Computed values

At the r2SCAN level, the trigonal TiAsS2(0001) surface (space group P-3m1) shows an E_vac − E_F of 5.87 eV.

At the r2SCAN+rVV10 level, the trigonal tin(IV) sulfide(0001) surface (space group P-3c1) shows an ionization energy of 7.14 eV. Experiment gives SnS2 (P-3m1) an ionisation energy of 6.44 eV (single crystal, 300 K, slight surface contamination, possible band bending, XPS).

At the r2SCAN level, the orthorhombic perovskite samarium scandate(010) surface shows a γ_surf of 1.39 J m⁻².

According to HSE06, Ca5V3O13 (space group P-6) has a calculated lowest direct bandgap of 4.03 eV.

At the r2SCAN level, Gd2B5 (space group P21/c) shows a G of 97 GPa and an elastic modulus of 231 GPa.

At the RPBE level, monoclinic Zn23Pd3 (space group Pm) (remark: +0.86 eV and +0.79 eV on other faces) shows a H adsorption energy minus CO adsorption energy (RPBE) of 0.41 eV.

According to r2SCANh, BaAg7FeV7F48 (space group C2/m) (remark: the magnetic order is undecided) has a magnetic moment per atom of 0.06 μB per atom.

At the G0W0 with spin-orbit coupling level, orthorhombic Sn2CaO3 (space group Pnma) shows a calculated E_gap of 2.71 eV.

At the r2SCAN+rVV10 level, the orthorhombic Yb3SiO(100) surface (space group Pnma) shows an E_vac − E_F of 2.71 eV.

At the r2SCAN+rVV10 level, Ba2CuO3 (space group Immm) shows an average volume per atom of 16.8 A^3/atom.

At the r2SCAN level, L12 Pt3Er (remark: 4f moments left out) shows a magnetic moment per atom of 0.00 μB per atom.

At the r2SCAN level, the (111) surface of HfOSe (space group P213) shows a γ_surf of 0.75 J m⁻².

At the r2SCAN level, hexagonal GaIn2TlO5 (space group P63/mmc) shows a calculated E_gap of 1.48 eV.

According to HSE06, tetragonal ZnSr3Te4 (space group P-421c) has a calculated lowest direct bandgap of 2.35 eV, a calculated fundamental gap including spin–orbit effects of 2.09 eV, a ρ of 5.24 g/cc and an energy above the convex hull of competing phases of 148 meV per atom.

At the r2SCAN+rVV10 level, orthorhombic calcium metaborate (space group Pbcn) shows a ΔE_f of -2.95 eV/atom. Experimentally, CaB2O4 (Pbcn) has a formation enthalpy of -2031 kJ/mol (orthorhombic).

At the r2SCAN level, monoclinic LiSi2BO6 (space group C2) shows a ρ of 2.66 g/cc, an energy above the convex hull of competing phases of 36 meV per atom and a cohesive energy of 6.23 eV/atom.